{"compound": "La2CdSe4", "space_group": "Fd-3m", "system": "(100) surface", "method": "r2SCAN+rVV10", "specific surface energy [J m⁻²]": 0.5}